interstitial B at the coincidence interface of tetragonal MoSi2(110) with Si-terminated 3C-SiC(111), one solute atom per 0.71 nm², matched at 4:9 surface cells, rotated by 0.1°, SiC strained by -2% and -2.3% by RPBE (remark: not checked against measurements; an idealized interface, with no sites tried inside the SiC) => segregation energy for the energetically preferred site, interstitial solute in bulk MoSi₂ as reference (negative = stable segregation) -1.69 eV